isolated slab of 10 cation layers cleaved from bulk rutile SnO2 (P42/mnm) along the (001) plane, after adsorption of 1 HF per 23 Å² on each of the two surfaces
functional: PBEsol on r2SCAN+rVV10 geometries
remark: not checked against measurements
surface energy (mean of both faces, relative to the crystal and free HF at 0 K): 0.5 J m-2
E_rel (refs. bulk P42/mnm rutile and free HF, 0 K): 145.8 meV per cation
total-energy change on adsorption per HF added to the pristine slab (negative if stabilizing): -2.058 eV

N on O's site near the interface of amorphous Al2O3 on amorphous In3GaZn2O8, 2.4 Å into the amorphous In3GaZn2O8 from interface 1, at a site bonded to 2 Ga + 1 Zn
functional: HISS
remark: one site in one model; shallow levels aren't counted; includes a wider rearrangement of the stack; a more oxidized form may be more stable; its depth differs with its charge
stable defect charge at EF − EV = 0, with EV that of a-In3GaZn2O8: 5 e
thermodynamically stable charge state for EF at the a-In3GaZn2O8 CBM: -1 e

Ta on W's site in amorphous W36Si14N50, mean over sites
functional: r²SCAN
remark: a learned potential made the glass
Ta Bader charge: 1.79 e
Bader volume of Ta: 12.9 Å3
atomic magnetic moment of Ta: 0 Bohr magnetons
shortest Ta–X distance (X = any atom): 2.05 Å

[CH3][N]1[Si]2[N]([CH3])[C]12[CH3] adsorbed on Ni/Si-terminated NiSi(010) (axes b < a < c)
functional: r2SCAN+rVV10//rev-vdW-DF2
remark: the same calculation in rev-vdW-DF2 missed its lab check
formation energy referenced to gas-phase CH4, NH3, SiH4 and H2: 3.07 eV

ordered Mg0.125Zn0.875Se in F-43m, W_i, alloy with an ordered atomic arrangement
functional: DD-RSH-CAM
remark: a lower state may be missing; this method missed its lab check on levels
spectral width of the emission at T = 300 K (e⁻ capture, initial q = +3): 0.30 eV

CoSi2 in Fm-3m, Y_Co, rich limits from the elemental reference phases or the onset of spontaneous vacancy formation, neglecting secondary compound phases
functional: optB86b-vdW on r2SCAN geometries
remark: not checked against measurements
solution energy of Y under Co-rich conditions, relative to bulk Y: 3.83 eV
solution energy of Y under Si-rich conditions, relative to bulk Y: 2.49 eV

short-circuited TiN(111)/wz-Al0.67Sc0.33N(0001)/TiN(111) heterostructure with each electrode terminated by its Ti plane, 8 cation planes thick, ordered alloy with zigzag chains of the rarer cation, rock-salt TiN strained to fit the film, single domain, with Al in place of the metal of the electrode's first plane at its top interface, polarized away from the top interface, at the interface that the polarization points toward
functional: r2SCAN+rVV10
remark: not checked against measurements; the electrode is strained by up to 5.6%; an interface reacted
density of atomic contacts across the interface between film-side Sc and electrode-side Ti: 25.3 per nm²
smallest interatomic separation between film-side Sc and electrode-side Ti: 2.78 Å
average Sc(film)–Ti(electrode) contact distance: 3.67 Å
density of atomic contacts across the interface between film-side Al and electrode-side Ti: 21.7 per nm²
smallest interatomic separation between film-side Al and electrode-side Ti: 2.96 Å
average Al(film)–Ti(electrode) contact distance: 3.00 Å

amorphous In-Ga-Zn oxide (In:Ga:Zn = 10:1:1), O atom (bonded to 3 In; 3.41 Å from the defect) at an O vacancy with one H 2.1 Å away (charge -1; as H on metal; the missing O was bonded to 3 In and 1 Zn; the metals nearest to the vacant site are In at 1.6 Å, In at 1.8 Å, Zn at 2.4 Å, In at 2.8 Å and In at 3.5 Å)
functional: LAK on r2SCAN geometries
remark: such values missed their lab check; a learned potential made the glass; it may ionize in a larger cell; metals trap two of the electrons, and in HSE06 such forms are almost never as stable as charge +1; the sign means little, as η is near 1
¹⁷O quadrupolar coupling constant C_Q: 5.46 MHz

the reaction N2H4* → NH2NH* + H* on Ir(211) precovered with 9.1 NH per nm², 1.09 nm² cell
functional: RPBE//rev-vdW-DF2
remark: not checked against measurements; the layer rearranges into a higher form than its reference, and a lower one may exist
reaction energy with each species adsorbed separately: 0.42 eV

rutile TiO2 with 1 Ce for Ti in 16 formula units, stress-free, space group Fmm2, the ideal rutile cell's axes a ≤ b
functional: LDA
remark: not checked against measurements; the rutile cell can't hold a distortion that may lower it; functionals disagree on how polar it is; its symmetry isn't settled; undoped rutile TiO2 comes out much too soft; includes local shifts around the defects
mean Ti polar displacement along the a axis: 0.001 Å
average polar displacement of Ti along b: 0.001 Å
c component of the average Ti polar displacement: 0.000 Å

Nb_i in amorphous Ti47N33O20, relaxed from the largest voids, site-averaged
functional: PBEsol on r2SCAN geometries
remark: the same calculation in r2SCAN missed its lab check; a learned potential made the glass; other atoms move most in some hops; the glass settled further at some sites; single hops understate the barrier to diffusion
Em of the easiest single hop: 1.51 eV
solution energy at the saddle point of the lowest-barrier hop, relative to bulk Nb: 1.48 eV

gaseous BH2OC(CF3)(CHC(CF3)(O))
functional: ωB97X-D3(BJ)
magnitude of the dipole moment: 2.41 D

aqueous cleavage of the Si-Si bond of SiF-Si at a corner of a ten-atom silicon cage capped with H, as on a (111) face (a cluster model of silicon), by HF2⁻ with NH4⁺, with 3 extra water molecules treated explicitly, 1 mol L⁻¹ preassembled etchant, via an associative pathway
functional: ωB97M-V/C-PCM//B3LYP-D4
remark: this method missed its lab check
G_rel of the reactant complex (RC) at 25 °C, with the infinitely separated reactants set to zero: 41.7 kJ mol⁻¹
G(TS1) − G(separated reactants) for Si–F bond formation with H transfer at 25 °C: 64.0 kJ mol⁻¹
relative free energy ΔG of the adduct IM1 at 25 °C (separated reactants taken as zero): 46.4 kJ mol⁻¹
G(INT2) − G(separated reactants) at 25 °C (bond broken, new group on the center): 77.0 kJ mol⁻¹
free energy of the third transition state (2 hydrogen transfers) relative to the isolated reactants at 25 °C: 89.5 kJ mol⁻¹
product-complex free energy at 25 °C, referenced to the free reactants: -78.1 kJ mol⁻¹

gaseous CoCp(C2Me2)(CO), name: (2-butyne)(carbonyl)(cyclopentadienyl)cobalt
functional: G0W0@ωB97X-D3(BJ)//ωB97X-D3(BJ)
remark: not checked against measurements
binding energy of occupied level 13, counted from the highest, with levels of like energy grouped: 14.6 eV
binding energy of occupied level 14, counted from the highest, with levels of like energy grouped: 15.1 eV
binding energy of occupied level 15, counted from the highest, with levels of like energy grouped: 15.2 eV
binding energy of occupied level 16, counted from the highest, with levels of like energy grouped: 16.0 eV
binding energy of occupied level 17, counted from the highest, with levels of like energy grouped: 17.5 eV
binding energy of occupied level 18, counted from the highest, with levels of like energy grouped: 18.0 eV

gas-phase reaction Ru(cyclo[CHCHCHCHN])(EtCp) + C6H5OH → Ru(OC6H5)(cyclo[CHCHCHCHN]) + EtCpH, second reactant: a molecular model of a phenolic hydroxyl; surface modeled: an oxidised carbon mask, or a resist; EtCpH: 1-ethylcyclopentadiene
functional: ωB97X-D3(BJ)
length of the newly formed H–C bond in the second product: 1.11 Å
Mayer's bond order for the new hydrogen-carbon bond in the second-listed product: 0.92

amorphous form of Ga2O3, O atom (bonded to 3 Ga; 3.67 Å from the defect) at interstitial H (charge -1; as H on metal; nearest metals Ga at 1.7 Å, Ga at 1.8 Å, Ga at 2.6 Å, Ga at 2.9 Å and Ga at 3.2 Å)
functional: r²SCAN
remark: not checked against measurements; a learned potential made the glass; usually not the lowest form at this charge; without the cell's charged background, about 0.2 eV higher per unit of positive charge; with the core hole its sign may differ
O 1s binding energy shift without final-state effects, relative to the O average in the defect-free film: -0.64 eV
O 1s BE shift (initial state only, same atom, defective minus pristine): -0.32 eV

a-InGaZnO (In:Ga:Zn = 1:1:4), H atom (neighbours Zn at 1.73 Å (which has 3 O), In at 1.94 Å (5 O); nearest O at 2.70 and 2.75 Å) at an O vacancy holding one H (charge 0; as H on metal; the missing O was bonded to 1 In and 2 Zn; nearest metals Zn at 1.6 Å, In at 2.1 Å, In at 2.5 Å, Ga at 3.0 Å and Zn at 3.0 Å)
functional: HSE06 on r2SCAN geometries
remark: a learned potential made the glass; this form is never the stable one in HSE06
s-orbital spin population in the atom's PAW sphere: 0.027 electrons

gaseous TiCp(OH), name: (cyclopentadienyl)(hydroxo)titanium
functional: binary-encounter-Bethe (BEB) theory on G0W0 levels//ωB97X-D3(BJ)
remark: not checked against measurements
total ionization cross section at an incident electron energy of 8 eV: 0.274 Å²
total ionization cross section at an incident electron energy of 10 eV: 0.928 Å²
total ionization cross section at an incident electron energy of 12 eV: 2.02 Å²
total ionization cross section at an incident electron energy of 15 eV: 4.14 Å²
total ionization cross section at an incident electron energy of 20 eV: 7.95 Å²
total ionization cross section at an incident electron energy of 30 eV: 13.3 Å²

amorphous In-Ga-O with In:Ga = 2:1, O atom (bonded to 2 In and 2 Ga at 1.95 to 2.37 Å), no defects, quench #4
functional: r²SCAN
remark: such values missed their lab check; a learned potential made the glass
¹⁷O quadrupolar coupling constant C_Q: -2.24 MHz
EFG tensor asymmetry: 0.36

hydroxylated α-cristobalite SiO2(101) (single silanols, 4.9 OH/nm²), band of the bend of OH bonded to Si (the highest in wavenumber of 3 such; one mode per cell) at the reacting site before the step Hf-O-H* + TiCl4 → Hf-O-TiCl3* + HCl (earlier: HfCl4 binds at O-H and loses Cl as HCl, then H2O replaces the grafted group's Cl with OH, releasing HCl (three times)), 1.6 nm² surface cell
functional: r2SCAN+rVV10
remark: such values missed their lab check in r2SCAN+rVV10
harm. freq.: 1088 cm⁻¹
harmonic vibrational frequency upon H-to-D isotopic substitution: 809 cm⁻¹

cyclo[CCH(O)CH2CH2CHCHCH2CH2] adsorbed on Rh(100)
functional: rev-vdW-DF2
Bader charge on the adsorbate (net): -0.65 e
ΔWF on adsorption, 1.16 nm² per adsorbate: -1.08 eV
largest harmonic frequency of the adsorbed species: 2991 cm⁻¹

monoclinic ZrO2 in P2_1/c, C_O-Si_Zr associate, charge +3, at a 3-fold site of O, C1 symmetry, local vibrational mode: the 3rd highest of 3
functional: PBEsol at r2SCAN's lattice
remark: its lab check passed, but had no case like this; may lie within the host's longitudinal optical band
harm. freq.: 797 cm⁻¹

a-InGaZnO (In:Ga:Zn = 3:1:2), Ga atom (neighbours O at 1.85, 1.86 and 1.88 Å; nearest metal Ga at 3.09 Å; 1.72 Å from the defect) with the most spin in its sphere at an O vacancy with one H 2.2 Å away (charge 0; as H on metal; the missing O was bonded to 2 In and 1 Ga; the metals nearest to the vacant site are Ga at 1.7 Å, In at 2.0 Å, In at 2.4 Å, Ga at 3.4 Å and Zn at 3.5 Å)
functional: HSE06 on r2SCAN geometries
remark: not checked against measurements; a learned potential made the glass; this method's Ga and In couplings were 30 to 70% too small in two measured radicals; the isotropic part lacks core polarization; this form is never the stable one in HSE06
isotropic hyperfine coupling a_iso of gallium-69: 2287 MHz
⁶⁹Ga principal hyperfine coupling (smallest in magnitude): 2216 MHz
principal ⁶⁹Ga hyperfine coupling constant of intermediate magnitude: 2217 MHz
⁶⁹Ga hyperfine coupling Azz (largest-magnitude principal value): 2429 MHz

InP, C_P-H_i associate, charge 0, atom: P with 4 In at 2.50 to 2.59 Å, 3.6 Å from the defect
functional: HSE06 ΔSCF on r2SCAN geometries
remark: such values missed their lab check, which had only other elements; one k-point can split like atoms by about 0.3 eV
ΔEB(P 2p) relative to the perfect crystal: 0.21 eV